Calculated properties

B4PAsBiSb (Pm)
functional: HSE06
mean Sb–neighbor distance (4 nearest neighbors): 2.220 Å
mean Bi–neighbor distance (4 nearest neighbors): 2.269 Å

Y2Pt9Ag (P4/mmm), neutral Ag-on-Pt antisite (site 4 of 4), 24-atom cell, from the pure elements
functional: r2SCAN
remark: doubtful: it includes the strain energy of another functional's geometry
formation energy E_f: 0.3 eV

Ni7Pt4Fe5 (No. 47)
functional: LDA
D(E) averaged from about 0.4 eV below to about 0.4 eV above E_F: 1.050 states/eV per atom
spin polarisation in the vicinity of the Fermi level: -39.16 %
maximum site-projected spin moment: 2.865 μ_B

V2Ti2ZrN5 (No. 139)
functional: MACE-MPA-0 (machine-learned potential)
volume: 10 Å³/atom

W3Mo (Fm-3m)
functional: r²SCAN+SOC
remark: doubtful
D(E) averaged from about 0.4 eV below to about 0.4 eV above E_F: 0.498 states/eV per atom

IrSc6Sb2 (No. 157), neutral antimony monovacancy (V_Sb), supercell size: 27 atoms, reference: pure elements
functional: MACE-MPA-0 (machine-learned potential)
formation energy E_f: 3.3 eV

Cu2Ag7 (No. 12), neutral copper antisite on the silver site (Cu_Ag) (site 2 of 4), copper-rich, 27 atoms/cell
functional: HSE06
remark: doubtful: it includes the strain energy of another functional's geometry
formation energy E_f: 0.1 eV

ordered In0.6Ga0.4P(100) (No. 119), d_slab = 8.0 Å
functional: LAK
calculated VBM–CBM gap: 1.7 eV

Cu2MgSiSTe3 (No. 8), tellurium-site iodine (I_Te) (site 1 of 2), 1 of 12 replaced
functional: MGGAC
total magnetization of the cell: 1.002 μ_B
maximum site-projected spin moment: 0.259 μ_B

Al2CuRh3 (No. 123), neutral copper monovacancy (V_Cu), supercell size: 24 atoms, reference: pure elements
functional: LDA
remark: doubtful: it includes the strain energy of another functional's geometry
formation energy E_f: 1.8 eV

KGeO6I(11-20) (No. 149), d_slab = 7.6 Å
functional: PBEsol
electron affinity χ: 5.8 eV

MgRh2Pt (P4/mmm), Cu substituting for Rh, 1 in 16
functional: HSE06
energy of substitution: 0.4 eV

WBa3O5Cl2 (No. 11), neutral tungsten monovacancy (V_W), 44-atom simulation cell
functional: r²SCAN+D3(BJ)-ATM
total magnetization of the cell: 2 μ_B
maximum site-projected spin moment: 0.500 μ_B

Al4Ag2Ni (No. 107), neutral aluminum monovacancy (V_Al) (next to 4 Ni), 35-atom simulation cell
functional: PBEsol
D(E) averaged from about 0.4 eV below to about 0.4 eV above E_F: 0.402 states/eV per atom

Ba2Ca7Se3Te6 (Cm)
functional: PET-MAD-S 1.6 (machine-learned potential)
volume: 33 Å³/atom

InP(100) (No. 136), d_slab = 17.9 Å
functional: HSE06
surface energy σ: 0.4 J m-2
experiment: InP (F-43m): surface energy = 0.86 J/m² (single crystal, (110) face, indentation bend fracture)